First-principles data

crystal  space group  case  method  remark  result  expt.
Pb3Cd2S5  C2/m  -  HSE06  -  theoretical direct gap E_g,dir 1.887 eV  -
CuGaSnSe4  #82  ε_biax = -2% in the (001) plane  HSE06  -  theoretical energy gap 1.5 eV  unstrained CuGaSnSe4 (tetragonal): band gap 1.42 eV
O  P42/mnm  -  HSE06+D3(BJ)  doubtful: it relaxed to a cell whose proportions differ from the given one's by over 8%  largest single-site spin moment (m_max) 0.830 Bohr magnetons  -
CaInAsSe  #160  -  PBEsol  -  formation energy -0.9 eV atom⁻¹  -
Heusler MnPd2In  -  ε_biax = +2% in the (001) plane  PBEsol  -  net magnetic moment μ 1.0 Bohr magnetons per atom  -
MgPt4Ag  #216  -  r2SCAN  -  average volume per atom 17 Å^3/atom  -
SrCd6Zn4  #187  -  r²SCAN+rVV10+SOC  -  theoretical energy gap 0.0 eV  -
Cd2Pb2SSe3  #156  -  PBEsol  -  theoretical energy gap 0.9 eV  -